Computed values

low-cristobalite SiO₂(101) (single-silanol coverage: 4.9 nm⁻²), band of the O-H stretch of weakly hydrogen-bonded OH bonded to Si (one mode per cell) at the reacting site after the step O-HfCl3* + glycol → O-HfCl2(OCH2CH2OH)* + HCl (earlier: HfCl4 binds at O-H and loses Cl as HCl), 1.6 nm² per periodic cell / DFT-PBEsol (remark: another conformer than in r2SCAN+rVV10; the product may have lower forms) / average length of the bonds undergoing the stretching vibration 0.979 Å